Formula & Space group & Theory & Volume [Å³ per atom] \\
\hline
ThCu$_{2}$K$_{2}$S$_{4}$ & #12 & HSE06 & 23.4 \\